the reaction AlH3(N(CH3)3)* → AlH3* + N(CH3)3* on Al-terminated γ-TiAl(110) precovered with 8.8 Cl per nm², 1.37 nm² cell by harmonic transition-state theory on optB88-vdW//rev-vdW-DF2 (remark: the same calculation in rev-vdW-DF2 missed its lab check on clean surfaces' barriers; the layer has a lower arrangement that the search missed; the surface itself rearranges; counts from the reactant's rearranged layer; the search may have missed a lower arrangement of the layer; may include a further rebuilding of the surface; the layer is metastable; only an estimate, as no saddle converged; may be too fast, as any rise to the separated fragments isn't counted) -> log10 of the reaction probability per collision from the gas (300 °C, if the layer doesn't block it) 0.0